Simulation summary

IrPdSi (F-43m), neutral V(Pd) defect, 48-atom cell, chemical potentials of the pure elements; DFT (r2SCAN); defect formation enthalpy ΔHf 2.07 eV
Ni3PtSi4Ge4 (I4/mmm); r2SCAN+rVV10 (remark: doubtful: it includes the strain energy of another functional's geometry); formation energy per atom -0.26 eV/atom
LiVTiSe4 (Cm), (010) face, 8.7 Å slab; MS-PBEl (remark: doubtful); maximum spin magnetic moment on a single atom 1.757 μ_B
ε-indium monoselenide, Ti(In) defect (site 2 of 2), 1 of 16 replaced; PBEsol+DMFT; max. long-lived d moment (PM state) 0.940 μ_B; maximum instantaneous local moment of a d shell 1.599 μ_B
CeRuSn (C2/m), (010) face, 9.5 Å slab; N12; workfunction 3.31 eV
PdPt3Ge2 (Pmc2_1); MACE-MPA-0 (machine-learned potential) (remark: doubtful: it relaxed to a cell whose proportions differ from the given one's by over 8%); formation energy per atom -0.42 eV/atom
InGa3PAs3 (P1), Si(As) defect (next to 2 Ga and 2 In), 1 of 12 replaced; hybrid DFT (HSE06) (remark: doubtful: it includes the strain energy of another functional's geometry); energy of substitution 1.96 eV
Sn5Ge11 (Pm), In substituting for Sn (site 5 of 5), 1 in 10; DFT (r2SCAN); unit cell dimension a 7.308 Å; unit-cell parameter b 4.175 Å; c-axis length 13.90 Å; mean distance between the dopant and its 4 nearest neighbours 2.708 Å; volumetric strain based on volume per atom -0.386 %